First-principles data

At the PBEsol+SOC level, Se2 Y3 in R-3c, #167 shows a density of states within about 0.2 eV of the Fermi level of 0.834 states/eV per atom.
At the DFT-HSE06 level, the (1 0 0) facet of Au1 Ge2 Zr2 in P4/mbm, #127 (film thickness 13.6 Å) shows a density of states within about 0.2 eV of the Fermi level of 0.420 states/eV per atom.
At the DFT-HSE06 level, the (11-20) facet of Al1 C2 Ta2 Zr3 in P3m1, #156 (film thickness 4.7 Å) shows a density of states within about 0.2 eV of the Fermi level of 0.544 states/eV per atom.
At the OFR2 level, the (1 0 1) facet of Ni4 W1 in I4/m, #87 (film thickness 11.9 Å) shows a density of states within about 0.2 eV of the Fermi level of 0.900 states/eV per atom.
At the DFT-HSE06 level, the (0001) facet of Pt6 Si1 Y2 in R-3m, #166 (film thickness 11.5 Å) shows a density of states within about 0.2 eV of the Fermi level of 0.320 states/eV per atom.
According to DFT-HSE06, the (1 0 0) facet of La1 Rh2 Ti2 in I4/mmm, #139 (film thickness 4.3 Å) (remark: doubtful) has a density of states within about 0.2 eV of the Fermi level of 0.859 states/eV per atom.
At the DFT-HSE06 level, the (1 0 1) facet of Al1 Cu4 Y5 in P4/mmm, #123 (film thickness 10.1 Å) (remark: doubtful) shows a density of states within about 0.2 eV of the Fermi level of 0.634 states/eV per atom.
According to DFT-PBEsol, the (001) surface of AuSn4Sb in C2/c (11.8 Å film) has a density of states within about 0.2 eV of the Fermi level of 0.477 states/eV per atom.